According to HSE06+D3, a sheet of NiO2 (R-3m) (thickness of 4 layers) has a calculated minimum direct band gap of 2.904 eV.